Computed values

With B2GP-PLYP-D3(BJ)//ωB97X-D3(BJ), we obtain for the gas-phase ion-pair formation e⁻ + Ti(CF3)Cl3 → TiCl3⁻ + CF3⁺ + e⁻ (remark: not checked against measurements) a thermochemical reaction threshold ΔE(0 K) of 9.16 eV.
Calculations on the gas-phase dissociative electron attachment e⁻ + ZrCp(OH) → Zr(OH) + Cp⁻ with PBE0-D3(BJ)//ωB97X-D3(BJ) (remark: not checked against measurements) yield a thermochemical reaction threshold ΔE(0 K) of 3.01 eV.
Calculations on the gas-phase dissociative ionization e⁻ + AlMe3(AsH3) → AlMe2(AsH3)⁺ + CH3 + 2 e⁻ with PBE0-D3(BJ)//ωB97X-D3(BJ) (remark: not checked against measurements) yield a thermochemical reaction threshold ΔE(0 K) of 8.73 eV.
With B2GP-PLYP-D3(BJ)//ωB97X-D3(BJ), we obtain for the gas-phase dissociative electron attachment e⁻ + BCl2(StBu) → BCl2⁻ + StBu (remark: not checked against measurements) a thermochemical reaction threshold ΔE(0 K) of 3.15 eV.
Calculations on the gas-phase dissociative ionization e⁻ + RuCp(SiH3)(CO)2 → RuCp(CO)2⁺ + SiH3 + 2 e⁻ with r2SCAN-D4//ωB97X-D3(BJ) (remark: not checked against measurements) yield a thermochemical reaction threshold ΔE(0 K) of 10.01 eV.
With B2GP-PLYP-D3(BJ)//ωB97X-D3(BJ), we obtain for dissociative electron capture by gaseous CH2FCF3 to give CF3CHF + H⁻ (parent molecule: 1,1,1,2-tetrafluoroethane) (remark: not checked against measurements) a thermochemical reaction threshold ΔE(0 K) of 3.73 eV.
With ωB97M-V//ωB97X-D3(BJ), we obtain for the reaction ZrF4(PH3)(g) + e⁻ → ZrF4⁺(g) + PH3(g) + 2e⁻ (remark: not checked against measurements) a thermochemical reaction threshold ΔE(0 K) of 14.16 eV.
With ωB97M-V//ωB97X-D3(BJ), we obtain for the gas-phase dissociative electron attachment e⁻ + GaH2(OEt) → GaH(OEt)⁻ + H (remark: not checked against measurements) a thermochemical reaction threshold ΔE(0 K) of 1.78 eV.
Calculations on the gas-phase ion-pair formation e⁻ + OCH2CF3 → CF3CHO⁺ + H⁻ + e⁻ (parent molecule: 2,2,2-trifluoroethoxyl radical) with CCSD(T)//ωB97X-D3(BJ) (remark: not checked against measurements) yield a thermochemical reaction threshold ΔE(0 K) of 11.43 eV.
With PBE0-D3(BJ)//ωB97X-D3(BJ), we obtain for the gas-phase dissociative ionization e⁻ + Hf(NMe2)(OMe) → Hf(OMe) + NMe2⁺ + 2 e⁻ (remark: not checked against measurements; a ground state's spin is unsure; the ion is taken intact, though it has a lower isomer) a thermochemical reaction threshold ΔE(0 K) of 12.45 eV.
With CCSD(T)//ωB97X-D3(BJ), we obtain for the gas-phase ion-pair formation e⁻ + AlMe(O2CH) → Al(O2CH)⁺ + CH3⁻ + e⁻ (remark: not checked against measurements) a thermochemical reaction threshold ΔE(0 K) of 10.08 eV.
Calculations on the gas-phase dissociative ionization e⁻ + CoCl2(tmeda) → CoCl2⁺ + tmeda + 2 e⁻ (tmeda: tetramethylethylenediamine) with B2GP-PLYP-D3(BJ)//ωB97X-D3(BJ) (remark: not checked against measurements) yield a thermochemical reaction threshold ΔE(0 K) of 13.03 eV.
Calculations on the gas-phase ion-pair formation e⁻ + AlH(NHMe) → AlH⁻ + NHMe⁺ (rearranged) + e⁻ with PBE0-D3(BJ)//ωB97X-D3(BJ) (remark: not checked against measurements) yield a thermochemical reaction threshold ΔE(0 K) of 8.56 eV.
With ωB97M-V//ωB97X-D3(BJ), we obtain for dissociative electron capture by gaseous CrOF2 to give CrOF + F⁻ (remark: not checked against measurements) a thermochemical reaction threshold ΔE(0 K) of 1.53 eV.
Calculations on the gas-phase dissociative electron attachment e⁻ + In(hmds) → In + hmds⁻ (hmds: bis(trimethylsilyl)amido) with B2GP-PLYP-D3(BJ)//ωB97X-D3(BJ) (remark: not checked against measurements) yield a thermochemical reaction threshold ΔE(0 K) of 1.11 eV.
Calculations on the gas-phase ion-pair formation e⁻ + RuMeCl → RuCl⁺ + CH3⁻ + e⁻ with PBE0-D3(BJ)//ωB97X-D3(BJ) (remark: not checked against measurements; a ground state's spin is unsure) yield a thermochemical reaction threshold ΔE(0 K) of 10.45 eV.